DFT results

We ran r2SCAN on HSE06 geometries on Si on Hf's site next to Sr on Hf's site in HfZrO4 [Pc] (polar orthorhombic phase, Hf and Zr in alternate (001) planes, charge -1, spin 1/2, about C1 symmetry, nucleus: Sr with 8 O at 2.35 to 2.93 Å, part of the defect, 4.54 Å from the atom with the most spin) (remark: this charge is never the stable one; the sign means little, as η is near 1) and found that its ⁸⁷Sr QCC (eQV_zz/h) is -68.6 MHz.